| Formula | Space group | Functional | Remark | Energy of mixing from Ca2O2Cl3 and Ca2O2Br3 in the C2/m structure [meV/atom] |
|---|---|---|---|---|
| Ca2O2Br2Cl | Cm, no. 8 | r²SCAN | doubtful: the cell and its end members may not have kept one structure | -6.639 |